Calculated properties

Cu<sub>8</sub>Pt<sub>2</sub>Rh (C2/m) / MACE-MPA-0 (machine-learned potential) / compression modulus: 157 GPa
CdHgMg<sub>2</sub>Se<sub>4</sub> (I-42m) / GGA-PBEsol / compression modulus: 49 GPa
Al<sub>2</sub>MgS<sub>3</sub>Se (Cm) / PET-OMat-S+D3(BJ) (machine-learned potential) / compression modulus: 46 GPa
GaNSiSr<sub>2</sub> (P2<sub>1</sub>/m) / GGA-PBEsol / compression modulus: 54 GPa
Ca<sub>2</sub>Pd<sub>3</sub>Si (R-3m) / HSE06 / compression modulus: 97 GPa
GeSiV (P3<sub>1</sub>12) / PET-OMat-S (machine-learned potential) / compression modulus: 155 GPa
In<sub>6</sub>Mg<sub>5</sub>Sr (Cmmm) / PET-OMat-S (machine-learned potential) (remark: doubtful: it relaxed to a cell whose proportions differ from the given one's by over 8%) / compression modulus: 34 GPa
orthorhombic RbKAuBr4 (Pmmm, no. 47) / PET-OMAD-S (machine-learned potential) / compression modulus: 12 GPa
Pd<sub>12</sub>VW<sub>2</sub> (I4/m) / PET-OMat-S (machine-learned potential) / compression modulus: 190 GPa
Ge<sub>2</sub>Pt<sub>3</sub>SiTi<sub>3</sub> (Imm2) / MACE-MPA-0 (machine-learned potential) / compression modulus: 166 GPa
AgCu<sub>2</sub>Ni (R3m) / EAM (force field) / compression modulus: 118 GPa
PdPt<sub>8</sub> (I4/mmm) / PET-MAD-S 1.6 (machine-learned potential) / compression modulus: 210 GPa
N<sub>5</sub>Nb<sub>2</sub>Zr<sub>3</sub> (C2/m) / PET-OMat-S (machine-learned potential) / compression modulus: 254 GPa
CoCu2Al (R3m) / EAM (force field) / compression modulus: 88 GPa
Ag<sub>2</sub>I<sub>4</sub>Mg (I-42m) / r²SCAN / compression modulus: 14 GPa
CdHg2S3 (Cmc21) / PET-MAD-S 1.6 (machine-learned potential) / compression modulus: 56 GPa
C<sub>4</sub>SiTiW<sub>2</sub> (P3m1) / PET-MAD-S 1.6 (machine-learned potential) / compression modulus: 204 GPa
W (Im-3m) / r²SCAN / compression modulus: 321 GPa [expt.: bulk modulus 323.2 GPa (bcc)]
Au6CuAgSn6 (R3) / GGA-PBEsol / compression modulus: 56 GPa
CuOSSc (R-3m) / MACE-MPA-0+D3(BJ) (machine-learned potential) / compression modulus: 127 GPa
Al<sub>3</sub>Ga<sub>2</sub>InSe<sub>3</sub>Te<sub>3</sub> (Cm) / PET-OMAD-S+D3(BJ) (machine-learned potential) / compression modulus: 31 GPa
Au<sub>4</sub>Cs<sub>3</sub>O<sub>4</sub>Rb (Imm2) / GGA-PBEsol / compression modulus: 27 GPa
OScZr<sub>3</sub> (Pm-3m) / GGA-PBEsol / compression modulus: 125 GPa
AlInPd<sub>3</sub>Pt<sub>3</sub> (C2/m) / r²SCAN / compression modulus: 201 GPa
MnMo<sub>5</sub>Nb<sub>6</sub> (Immm) / GGA-PBEsol / compression modulus: 231 GPa
CaGa<sub>2</sub>PtRh (P4/nmm) / GGA-PBEsol / compression modulus: 117 GPa
AgInSeTe (Cc) / GGA-PBEsol / compression modulus: 49 GPa
Mg<sub>2</sub>PbPd<sub>3</sub> (C2/m) / PET-OMAD-S (machine-learned potential) / compression modulus: 101 GPa
AlCo<sub>2</sub>Mo (Fm-3m) / PET-OMat-S (machine-learned potential) / compression modulus: 179 GPa
F<sub>2</sub>H<sub>4</sub>HfK<sub>2</sub> (Amm2) / SevenNet-l3i5 (machine-learned potential) / compression modulus: 34 GPa
Ge<sub>3</sub>S<sub>6</sub>SeSnTe (R3m) / PET-OMat-S (machine-learned potential) / compression modulus: 45 GPa
Co<sub>5</sub>Ir<sub>2</sub>Rh<sub>3</sub> (P3m1) / MACE-MPA-0 (machine-learned potential) / compression modulus: 260 GPa